Computed values

According to HISS, a twofold-coordinated N with a dangling bond (bonded to two Si) near the Si3N4/Si(001) interface (in the silicon, 0.7 Å away from interface 1) (remark: one site in one model; shallow levels aren't counted) has a stable charge state at the Si VBM of 1 e and a stable charge q with the Fermi energy at the bottom of the Si conduction band of -1 e. At the RPBE//r²SCAN+rVV10 level, the reaction AsH3(g) + H* → AsH2* + H2(g) (exchange with a surface group; the two bonds swap partners) at a surface Si atom on H-terminated Si(111) (computational cell spanning 1.15 nm^2) (remark: not checked against measurements) shows a barrier height ΔE‡ referenced to the adsorbed reactant state of 2.08 eV, a transition state energy E_TS referenced to the non-interacting reactants of 2.15 eV, a reverse activation energy relative to the adsorbed products of 2.27 eV and a maximum rise in energy from any state to a later one on the full reaction and desorption profile of 2.15 eV. At the r²SCAN level, an In atom (neighbours O at 2.07, 2.14, 2.20, 2.24, 2.40 and 2.51 Å; H at 2.13 Å; nearest metal In at 3.21 Å; 2.13 Å from the defect) at interstitial H (charge 0; as H on metal; nearest metals Zn at 1.7 Å, In at 2.1 Å, In at 2.7 Å, In at 3.1 Å and Ga at 3.3 Å) in amorphous InGaZnO4 (a-InGaZnO4) (remark: a learned potential made the glass; the structure isn't a minimum in HSE06; this form is never the stable one in HSE06) shows a spin-up minus spin-down s-electron count in the atomic PAW sphere of -0.006 electrons, a n_p↑ − n_p↓ within the atomic PAW sphere of 0.003 electrons and a d-orbital spin population in the atom's PAW sphere of 0.010 electrons. At the r²SCAN+rVV10 level, the added Ru atom (originally bonded to 3 Ru) carrying 1 acac on Ru(0001) with an adatom (1.57 nm² cell) (remark: its electronic state is in doubt) shows a Bader charge on Ru of 0.52 e, a net Bader charge of all ligands of -0.57 e, an outward movement of the Ru atom of 0.00 Å, a shortest surface bond of the Ru atom of 2.35 Å and a number of remaining Ru–surface bonds of 3. According to r²SCAN+rVV10, w-AlN with mutually compensating cation and nitrogen vacancies (4.17% and 4.17% of the respective sublattices) (σ = 0, Al46N46 cell, uniform +P → layered hexagonal → −P switching) (remark: not checked against measurements) has a switching barrier E_b of 140.4 meV per formula unit and a ΔE between final and initial polarization states, E_final − E_initial, with dopants kept on their original sites of -0.1 meV per formula unit. According to rev-vdW-DF2 on r²SCAN+rVV10 geometries, one CO molecule in hydrogenated amorphous silicon carbon nitride (SiCN:H) with 39 at.% H (model composition Si36N22C28H54) (guest in the most stable position of one cell, its centre 2.96 Å from the nearest atom of the empty glass, nearest guest–host pair C–H at 2.66 Å) (remark: not checked against measurements; the glass is a bond-switching model; for the intact gas, which may also react with the glass) has an insertion energy (from the gas phase, negative when bound) of -0.38 eV. At the r²SCAN+rVV10 level, m-HfO2(001) with 7.6 bridging OH nm⁻², after Cl substitution of 5.7 OH nm⁻² (in-plane supercell area: 1.05 nm2) shows a mean Bader charge before modification of surface Hf bonded to 1 Cl of the added atoms of 2.71 e, a mean net atomic charge (Bader) after modification, surface Hf with 1 added Cl neighbours of 2.67 e, a ⟨d(Hf–O)⟩ of the intact back bonds before modification for surface Hf bonded to 1 of the added Cl atoms of 2.142 Å and a mean bond distance from surface Hf carrying 1 added Cl to its back-bonded O neighbours, intact bonds, after modification of 2.106 Å. According to r²SCAN+rVV10, a C atom (in a molecule with no bond to the surface; bonded to 3 H and C; one of 3 alike) of intact adsorbed dicobalt hexacarbonyl tert-butylacetylene on amorphous SiO2 with 4.1 Si-CH3 per nm² (coverage 0.69 per nm²) (remark: one small patch, and a learned potential made the glass) has a bond length d(C-H) of 1.09 Å, a C–C bond length of 1.54 Å and a height above the topmost non-hydrogen atom of the adsorbate-free surface of 1.9 Å. At the transition-state theory on HSE06-D3(BJ)//r²SCAN+rVV10 level, tricarbonyl(trimethylenemethane)ruthenium adsorbed on a full inhibitor layer of trimethoxy(propyl)silane (bound by Si(nPr)(OMe)3 + H* → SiC5H13O2* + CH4O; 2.0 per nm²) on amorphous WO3 with 4.1 × 10¹⁴ OH/cm² (model of W native oxide) (1.46 nm² periodic slab model) (remark: not checked against measurements; one patch of a glass that a learned potential made; with estimated vibrations) shows a log10[k_des,mol (s⁻¹)] at 150 °C of 11.9. At the PBE0-D3(BJ) level, the gas-phase reaction YCp2Ph → YCp2 + Ph (remark: not checked against measurements) shows a bond dissociation enthalpy at 298 K of 330.5 kJ mol⁻¹ and a reaction entropy at a temperature of 298 K and a pressure of 1 bar of 175 J/(mol K). According to r²SCAN on r²SCAN+rVV10 geometries, a Cl atom (in Cl5Si2; bonded to Si, and to Cu of the surface) of reacted Si2Cl6 (split into Cl5Si2 (on Cu) and Cl (on Cu)) on bare Cu(111) surface (adsorption density 1.14 nm⁻²) (remark: other products may be lower) has a ground-state Bader charge of Cl of -0.73 e, a q_Bader(Cl) with the core hole (hole charge included) of -0.07 e and a core-hole-induced increase in the adsorbate's Bader electron count (overestimates CT) of 0.54. At the LC-ωPBE-D3(BJ)/SMD//B3LYP-D4 level, the aqueous reaction in which a water molecule, assisted by HF, cleaves the Si-Cl bond of SiCl2(OH)-Cl (associative attack at 1 molar etchant, with 3 more water molecules included explicitly) (remark: this method missed its lab check; the change with temperature is unreliable) shows a common logarithm of the transition-state theory (TST) rate per bond per second in 1 molar etchant at 80 °C of 3.5. According to r²SCAN on r²SCAN+rVV10 geometries, the reaction Ti-O + H2O → Ti-OH + H-O of one molecule with one Ti-O bond in non-crystalline TiO2 (avg. over 3 typical bond sites) (remark: the same calculation in r2SCAN+rVV10 missed its lab check on reaction energies; a learned potential made the glass; the search is unsure in glasses with a metal; at some sites the attacked bond doesn't fully break) has a reaction energy ΔE referenced to the isolated molecule and the bare glass, negative if favorable of 0.76 eV. At the PBEsol + defect scattering theory level, tungsten at the aluminum position (W(Al)) in ZrAl3 (I4/mmm) (4c sublattice of Al, Strukturbericht D0_23) (remark: not checked against measurements) shows an orientationally averaged specific residual resistivity (dilute limit) of 40.1 μΩ cm per at.%. At the DD-r²SCAN level, N on O's site next to a vacancy of O in HfZrO4 (Pc) (an ordered alloy, in its lowest form at each charge) (remark: its two charges lie on unlike sites or axes; not checked against measurements) shows a (1+/0) CTL above the VBM of 4.35 eV, a pressure derivative of the (+1/0) level position above the valence-band maximum of -7 meV/GPa and a ∂(E_CBM − ε(+1/0))/∂P of 21 meV/GPa. At the ωB97M-V/C-PCM//B3LYP-D4 level, the oxidation of the Ge–Sn bond in the GeSn cluster model GeF3-SnH3 by H2O2 in aqueous solution (3 additional explicit water molecules, 1 M etchant, stepwise oxidation) (remark: this method missed its lab check) shows a Gibbs free energy of the reactant complex relative to the separated reactants at 25 °C of 16.7 kJ mol⁻¹, a Gibbs free energy of the first intermediate (bond intact) relative to the separated reactants at 25 °C of 24.2 kJ mol⁻¹, a Gibbs energy of the second transition state relative to the separated reactants (Ge-O forms and Sn-O breaks, 25 °C) of 26.4 kJ/mol, a ΔG(IM2) relative to isolated reactants (adduct, T = 25 °C) of 24.3 kJ mol⁻¹, a Gibbs energy of the third transition state relative to the separated reactants (Sn-O forms, Ge-Sn breaks and Ge-O breaks, 25 °C) of 76.4 kJ/mol and a Gibbs energy of the third intermediate relative to the separated reactants (with the bond broken and nothing in its place, 25 °C) of 26.5 kJ/mol. According to rev-vdW-DF2, the reaction NH* → H* + N* on Al/Sc-terminated Al3Sc(111) (remark: not checked against measurements) has a reaction energy for separately adsorbed reactants and products of 0.40 eV. According to LC-ωPBE-D3(BJ)/SMD//B3LYP-D4, Si-N bond breaking by OH⁻ (aqueous, SiO_xN_y cluster model Si(OSiH3)2(NH2)-NHSiH3) (associative attack at 1 molar etchant, with 3 more water molecules included explicitly) (remark: this method missed its lab check) has a relative free energy of the product complex (PC) at 25 °C, with the sum of the isolated reactants set to zero of -10.9 kJ mol⁻¹. At the DD-RSH-CAM level, arsenic at the germanium position (As(Ge)) in alpha-GeSe (Pnma) (remark: this method missed its lab check) shows a most positive stable charge of 1 e and a lowest thermodynamically stable charge state of -1 e. According to scalar-relativistic r²SCAN, a pair of neutral Mg and K atoms in vacuum (Φ = V/V_C, with V_C the bare-nucleus Coulomb repulsion, lowest electronic state found) (remark: not checked against measurements) has a screening function of the repulsive pair potential at 2.6 Å of 0.000781, a screening function of the repulsive pair potential at 2.8 Å of 0.000438, a screening function of the repulsive pair potential at 3 Å of 0.000181, a screening function of the repulsive pair potential at 3.25 Å of -3.45e-05 and a screening function of the repulsive pair potential at 3.5 Å of -0.000161. According to ωB97X-D3(BJ), the TS for gas-phase activation of N2H4 by Pt(CH3)2 via oxidative addition to form Pt(CH3)2(NH2)2 (2-step reaction in the singlet state, step 2) (remark: spin-contaminated) has a scissile N–N bond distance of 2.00 Å, a N–N Mayer bond order (breaking bond) of 0.54, a Pt–N distance for the shorter bond formed in the reaction of 1.96 Å, a bond order from Mayer analysis of the shorter Pt–N bond formed on going from reactants to products of 0.82, a Pt–N distance for the longer bond formed in the reaction of 2.22 Å and a Pt-N Mayer index, longer of the reaction's new bonds of 0.44. According to r²SCAN+rVV10, the layered Ruddlesden-Popper perovskite Sr2SnO4 (P42/ncm, fully optimized at zero pressure, axes referred to the Ruddlesden-Popper aristotype, a ≤ b) (remark: not checked against measurements) has an average bond angle at anions shared by neighboring octahedra of 171.5 deg. According to rev-vdW-DF2//r²SCAN+rVV10, H2O2 adsorbed on hydroxylated monoclinic ZrO2(-111), with 4.5 bridging OH per nm² (coverage 0.75 per nm², intact) (remark: not checked against measurements; at best metastable, as a reacted form is lower in r2SCAN+rVV10; a bond of the surface opens) has an E_ads (negative for stable adsorption) of -1.28 eV. At the B3LYP-D4/C-PCM level, the first transition state in the aqueous cleavage of the Si-C bond of SiF-CH2 at a corner of the cage Si4(CH2)6, whose other corners bear H (a cluster model of SiC) by HF (3 further explicit waters, etchant at 1 mol/L, associative path; at this point: Si-F forms and 2 H transfers) (remark: a structure keeps a stray imaginary mode) shows a Si(central)–C(leaving) bond length of 1.968 Å, an absolute value of the imaginary frequency of 103 1/cm, an interatomic distance r(Si-F) for the developing bond of 1.816 Å and an angle between the forming bond and the leaving-group bond of 167 deg. At the one-shot HSE06 on r²SCAN+rVV10 orbitals and geometries level, a free-standing rock-salt (Fm-3m) MgO(210) slab with 16 cation layers ((2×1) cell, 4 H2O(ads)/39 Å² on each side) (remark: not checked against measurements) shows an energy relative to the bulk rock salt (Fm-3m) phase and free H2O at 0 K of -64.4 meV per cation. At the scalar-relativistic LDA level, a pair of neutral Mg and Tl atoms in vacuum (spin-polarized (unrestricted), lowest state found) (remark: unlike r2SCAN's) shows a number of unpaired electrons (n_α − n_β) at r = 1.8 Å of 1. According to HSE, the silicon–hydrogen complex (Si(In)–H(i)) in CuAu-I ordered GaInAs2 (ordered alloy, lowest-energy configuration for each charge state) (remark: the pair may not be bound; not checked against measurements) has a ΔE_f (q = +2, E_F = E_VBM) at a hydrostatic volume change ΔV/V_0 = -1.5% of 20 meV, a ΔE_f (q = +2, E_F = E_VBM) at a hydrostatic volume change ΔV/V_0 = +1.5% of -21 meV, an E_form(ε_biax = -2%) − E_form(ε_biax = 0), (001) plane, q = +2, E_F = E_V of 208 meV, an E_form(ε_biax = +2%) − E_form(ε_biax = 0), (001) plane, q = +2, E_F = E_V of -128 meV, an E_form(ε = -1%) − E_form(ε = 0), uniaxial σ ∥ [100] in tetragonal indexing, q = +2, E_F = E_V, lowest-energy orientation of 110 meV and an E_form(ε = +1%) − E_form(ε = 0), uniaxial σ ∥ [100] in tetragonal indexing, q = +2, E_F = E_V, lowest-energy orientation of 2 meV. According to HSE06 on r²SCAN geometries, an O atom (bonded to 1 In, 1 Ga and 1 Zn; 2.75 Å from the defect) at interstitial H (charge -1; as H on metal; nearest metals In at 1.8 Å, Ga at 2.6 Å, Zn at 2.7 Å, Zn at 2.7 Å and In at 2.7 Å) in a-InGaZnO (In:Ga:Zn = 2:1:1) (remark: such values missed their lab check; a learned potential made the glass; usually not the lowest form at this charge; includes a lasting rearrangement of the glass) has a NQCC C_Q for ¹⁷O of 5.96 MHz. At the ωB97X-D3(BJ) level, gaseous Ru(NH2)3 (name: triamidoruthenium) shows a ZPVE of 2.128 eV. At the PBE0-D3(BJ)//ωB97X-D3(BJ) level, the CdI⁻ + I dissociation channel of electron attachment to an isolated CdI2 molecule (remark: not checked against measurements) shows a thermochemical onset at 0 K of 0.53 eV. At the ωB97M-V//PBE0-D3(BJ) in PySCF level, the gas-phase reaction InH3 + H2S → InH2(SH) + H2 (remark: not checked against measurements) shows an enthalpy change of the reaction at 298 K of -79.2 kJ mol⁻¹. According to DD-PBE0 on HSE06 geometries, a vacancy of O next to a vacancy of O in wurtzite ZnO (P63mc) (charge +1, spin 1/2, about C1 symmetry, nucleus: Zn with 3 O at 1.95 to 1.97 Å, 5.58 Å from the atom with the most spin) (remark: this charge is never the stable one; the isotropic part lacks core polarization) has an a_iso(⁶⁷Zn) of 34.4 MHz and a ⁶⁷Zn dipolar hyperfine coupling T (A∥ = a_iso + 2T) of 1.54 MHz.